Computed values

At the PBEsol on HSE06 geometries level, a nearest-neighbor V_Si–H_i pair in elemental silicon (charge 0, spin 1/2, about Cs symmetry, nucleus: Si with 4 Si at 2.35 to 2.36 Å, 3.81 Å from the atom with the most spin, mean of 2 alike) shows a ∫(ρ↑ − ρ↓) dV over the atom's Voronoi cell of 0.037 electrons. At the HSE06 level, Ru_Hf in monoclinic hafnium(IV) oxide (charge -1, spin 1/2, about C1 symmetry, nucleus: Ru with 6 O at 1.99 to 2.23 Å, part of the defect and with the most spin) shows a ∫(ρ↑ − ρ↓) dV over the atom's Voronoi cell of 0.865 electrons, a s-projected spin magnetization within the atom's PAW sphere of 0.004 electrons, a local p-channel spin population (PAW-sphere projection) of 0.003 electrons, a d contribution to the site's PAW-sphere spin magnetisation of 0.823 electrons and a Nf↑ − Nf↓ in the atom's PAW sphere of 0.001 electrons. According to DD-PBE0 on HSE06 geometries, interstitial Si in 3C-SiC [F-43m] (3C polytype, charge +1, spin 1/2, about Cs symmetry, nucleus: Si with 4 C at 1.85 to 1.97 Å and 1 Si at 2.48 Å, 2.48 Å from the atom with the most spin, mean of 2 alike) (remark: this charge is never the stable one; the state is in doubt) has a ∫(ρ↑ − ρ↓) dV over the atom's Voronoi cell of 0.039 electrons. According to r²SCAN on HSE06 geometries, V_N in β-trisilicon tetranitride (charge 0, spin 1/2, on the N site with 3 Si at a mean 1.73 Å, about Cs symmetry, nucleus: Si with 3 N at 1.73 to 1.74 Å, with the most spin) has a ∫(ρ↑ − ρ↓) dV over the atom's Voronoi cell of 0.447 electrons. At the r²SCAN on HSE06 geometries level, N_O in α-aluminum(III) oxide (charge 0, spin 1/2, about C2 symmetry, nucleus: Al with 5 O at 1.84 to 2.02 Å and 1 N at 2.02 Å, 2.02 Å from the atom with the most spin, mean of 2 alike) shows a ∫(ρ↑ − ρ↓) dV over the atom's Voronoi cell of 0.011 electrons. According to PBEsol on HSE06 geometries, a nearest-neighbor O_As–V_Ga pair in gallium monoarsenide (charge -1, spin 1/2, about Cs symmetry, nucleus: Ga with 4 As at 2.46 to 2.50 Å, 2.47 Å from the atom with the most spin, mean of 2 alike) has a ∫(ρ↑ − ρ↓) dV over the atom's Voronoi cell of 0.031 electrons. At the HSE06 level, Zr_i in baddeleyite (zirconium(IV) oxide) (charge +1, spin 1/2, about C1 symmetry, nucleus: Zr with 7 O at 2.13 to 2.44 Å and 2 Zr at 2.57 to 2.76 Å, part of the defect and with the most spin) shows a ∫(ρ↑ − ρ↓) dV over the atom's Voronoi cell of 0.338 electrons, a s-projected spin magnetization within the atom's PAW sphere of 0.028 electrons, a local p-channel spin population (PAW-sphere projection) of 0.008 electrons, a d contribution to the site's PAW-sphere spin magnetisation of 0.203 electrons and a Nf↑ − Nf↓ in the atom's PAW sphere of 0.001 electrons. At the r²SCAN on HSE06 geometries level, Ge_i in zinc-blende Si0.5Ge0.5 (an ordered alloy, charge +1, spin 1/2, about Cs symmetry, nucleus: Ge with 4 Si at 2.40 to 2.43 Å, 3.18 Å from the atom with the most spin, mean of 2 alike) (remark: this charge is never the stable one) shows a ∫(ρ↑ − ρ↓) dV over the atom's Voronoi cell of 0.015 electrons. At the HSE06 level, Ge on Si's site next to interstitial O in α-quartz SiO2 [P3221] (charge -1, spin 1/2, about C1 symmetry, nucleus: Si with 5 O at 1.64 to 1.79 Å, 1.7 Å from the atom with the most spin) shows a ∫(ρ↑ − ρ↓) dV over the atom's Voronoi cell of -0.015 electrons, a s-projected spin magnetization within the atom's PAW sphere of -0.006 electrons, a local p-channel spin population (PAW-sphere projection) of -0.008 electrons and a d contribution to the site's PAW-sphere spin magnetisation of -0.001 electrons. According to PBEsol on HSE06 geometries, Ti_Ga in gallium mononitride (charge 0, spin 1/2, about Cs symmetry, nucleus: Ti with 4 N at 1.99 to 2.04 Å, part of the defect and with the most spin) has a ∫(ρ↑ − ρ↓) dV over the atom's Voronoi cell of 0.621 electrons. At the r²SCAN on HSE06 geometries level, a vacancy of O in rutile SnO2 [P42/mnm] (charge +1, spin 1/2, about C2v symmetry, nucleus: Sn with 6 O at 2.05 to 2.09 Å, 3.7 Å from the atom with the most spin, mean of 4 alike) shows a ∫(ρ↑ − ρ↓) dV over the atom's Voronoi cell of 0.005 electrons. According to r²SCAN on HSE06 geometries, Al_Ti in anatase titanium(IV) oxide [I4_1/amd, no. 141] (charge +1, spin 1, about Cs symmetry, nucleus: O with 3 Ti at 1.91 to 2.00 Å, 2.73 Å from the atom with the most spin, mean of 2 alike) (remark: a lower, rearranged state exists) has a ∫(ρ↑ − ρ↓) dV over the atom's Voronoi cell of 0.042 electrons.